Computed values

At the DFT (r2SCAN) level, a phosphorus dopant on a fluorine site (P(F)) in fluorite CaF2 shows a P off-site displacement, q = +2 of 2.85 angstrom.
At the hybrid DFT (HSE06) level, a phosphorus dopant on an oxygen site (P(O)) in rutile TiO2 (remark: this charge state isn't settled) shows a P off-site displacement, q = +7 of 1.68 angstrom.